First-principles data

oxygen interstitial near the heterointerface of an amorphous ZrO2 film on amorphous Al2O3, amorphous ZrO2 layer, 3.2 Å away from interface 2, bonded to 2 oxygen when the charge is +2 and to 3 zirconium when it is -2
functional: r²SCAN
remark: one site in one model; a metastable level in HSE06; the defect moves or rebonds away from this site; its depth differs with its charge; the same calculation in HSE06 missed its lab check
thermodynamic charge-state transition energy (0/-1) measured from the valence band top of amorphous ZrO2: 1.08 eV